Crystal	Case	Functional	Remark	Defect charge stable across the Si bandgap [e]
Si dangling bond (backed by two Si and one O) with added F near the interface of SiO2 on Si(001) (model 3)	0.8 Å deep in Si, measured from interface 2	r2SCAN	one site in one model; shallow levels aren't counted; a lower structure may be missing	0.00